gas-phase ligand-exchange reaction B(CH3)3 + AlCl3 → BCl(CH3)2 + Al(CH3)Cl2 by PW6B95-D3(BJ)//ωB97X-D3(BJ) (remark: not checked against measurements; the saddle lies below the separated products) → Δ‡H at 298 K (singlet PES, referenced to separated reactants) 16.2 kJ mol⁻¹
clean (0001) surface of β-Si3N4, C atom (bonded to 3 H and Al, and to Si of the surface; one of 2 alike) of intact adsorbed AlMe3, adsorption density 0.67 nm⁻² by HSE06 ΔSCF on r2SCAN+rVV10 geometries (remark: not checked against measurements; the surface is metastable, as it has a lower form; at best metastable, as a reacted form is lower) → C 1s CLS (reference: C bonded to 3 H and Al in TMAl gas) 0.85 eV
hydrogenated amorphous silicon carbonitride (SiCN:H) with 39% H (modelled as Si36N22C28H54), reaction Si-N + NH3 → Si-NH2 + H-N of one molecule with one Si-N bond, at one 1.79 Å bond picked for a low product, with the attacked Si bonded to 4 N, and the leaving N to 3 Si at angles of 112° and 127° to the bond by PBE0-D3(BJ) on r2SCAN+rVV10 geometries (remark: the glass is a bond-switching model) → calculated Eg(Γ) before the molecule arrives 5.46 eV, calculated HOMO–LUMO gap of the reactant-complex cell at Γ 5.45 eV, calculated HOMO–LUMO gap of the transition-state cell at Γ 5.47 eV, calculated Eg (supercell, Γ, product state) 5.45 eV
amorphous SiO2 with 4.1 OH per nm², reaction O-H* + Hf(NMe2)4 → O-Hf(NMe2)3* + HNMe2 (Hf(NMe2)4 = tetrakis(dimethylamido)hafnium) at a full inhibitor layer of trimethoxy(phenyl)silane (bound by SiPh(OMe)3 + H* → SiC8H11O2* + CH4O; 2.1 per nm²), less one molecule per cell,, 1.45 nm² cell by HSE06-D3(BJ)//r2SCAN+rVV10 (remark: not checked against measurements; one patch of a glass that a learned potential made; the reference layer relaxed to a lower form; the slab has a lower form) → energy change of reaction from isolated reactants to adsorbed products -2.14 eV, ΔEr for non-interacting reactants going to non-interacting products -1.61 eV
self-trapped holes (a peroxide at charge +2) in amorphous InGaZnO4 (cooled at 270 K/ps), on atoms within a few Å of an O site at the top of the valence band, originally bonded to Zn at 1.95 Å, In at 2.10 Å, Ga at 2.12 Å, Ga at 2.13 Å by HSE06 (relaxed in HSE06) (remark: a learned potential made the glass; not checked against measurements, and a related check on crystals missed; one site in one model; includes a lasting rearrangement of the glass; the glass itself moved as HSE06 relaxed it) → effective two-electron correlation energy (U_eff) 0.05 eV
the reaction Al(CH3CH(CH3)O)(CH3)2* → Al(CH3CH(CH3)O)(CH3)* + CH3* on Al-terminated Al3Ti(110) by r2SCAN+rVV10//rev-vdW-DF2 (remark: the same calculation in rev-vdW-DF2 missed its lab check; no saddle, as the path falls straight to the products; a reactant or product has no intact minimum) → apparent barrier along the proposed path, referenced to the gas-phase reactant -2.05 eV
bare Mo(110), reaction MoCp2H2 → C10H11Mo* + H* (by C-H scission; MoCp2H2 = bis(cyclopentadienyl)dihydridomolybdenum) at a full inhibitor layer of (dimethylamino)trimethylsilane (bound by SiMe3(NMe2) → SiC5H14N* + ½ H2; 2.0 per nm²), 1.54 nm² cell by optB88-vdW//r2SCAN+rVV10 (remark: not checked against measurements; the inhibitors move aside, over an unknown barrier; the top may be a constrained point on the way into the layer) → apparent activation energy relative to the separated reactants -0.12 eV, ΔETS = ETS(with inhibitor) − ETS(without inhibitor), best site on each surface 2.43 eV
SiBrCl_ads → SiCl_ads + Br_ads on silicon-terminated tetragonal WSi2(112) by optB88-vdW//rev-vdW-DF2 (remark: not checked against measurements) → reaction energy for separately adsorbed reactants and products -0.26 eV
3C-SiC (F-43m) with P on 6.25% of the Si sites (3.0×10²¹ cm⁻³), periodic array of neutral dopants, at the undoped r2SCAN lattice, no spin-orbit coupling by HSE06 on r2SCAN geometries (remark: not checked against measurements) → VBM energy of the doped crystal relative to the pristine VBM, after alignment at the host cores -0.098 eV, remaining spectral weight at the top of the valence band 98 %, percentage contribution of phosphorus to the valence band maximum (VBM) 1.7 %, conduction-band shift ΔEc relative to the undoped crystal, aligned at the host cores -0.175 eV, unfolded spectral weight of the conduction band minimum 99 %, CBM weight on P 7.5 %
amorphous In-Ga-Zn oxide (In:Ga:Zn = 1:3:6), Zn atom (bonded to 4 O; 3.12 Å from the defect) at an O vacancy (charge +2; the missing O was bonded to 1 Ga and 3 Zn; nearest metals Zn at 1.9 Å, Zn at 2.4 Å, Ga at 2.8 Å, Zn at 3.0 Å and Zn at 3.1 Å) by r²SCAN (remark: such values missed their lab check; a learned potential made the glass) → C_Q(⁶⁷Zn) 24.8 MHz, quadrupolar asymmetry parameter ηQ 0.33
Si DB with N_2O backbonding near the Si4O5N2/Si(001) interface, 1.9 Å into the amorphous Si4O5N2 from interface 1, total charge 0, reaction: Si-H + HF → Si-F + H2 by HISS (remark: one path at one site in one model; not checked against measurements) → initial-state energy relative to the isolated neutral passivated site and gas-phase HF -0.26 eV, ΔETS relative to a lone neutral passivated DB and HF gas 1.59 eV, EFS relative to isolated neutral passivated site + HF(g) -1.25 eV, ΔE(∞), reactants and products each at infinite separation -1.25 eV
a-Ga-Zn-O (cation ratio Ga:Zn = 1:2), O atom (bonded to 1 Ga and 2 Zn; to 1 Ga and 3 Zn without the defect; 3.48 Å from the defect) at an O vacancy (charge +2; the missing O was bonded to 1 Ga and 2 Zn; nearest metals Zn at 2.5 Å, Zn at 2.5 Å, Ga at 2.9 Å, Ga at 3.1 Å and Ga at 3.4 Å) by LAK on r2SCAN geometries (remark: such values missed their lab check; a learned potential made the glass; includes a lasting rearrangement of the glass) → ¹⁷O quadrupolar coupling constant C_Q 3.11 MHz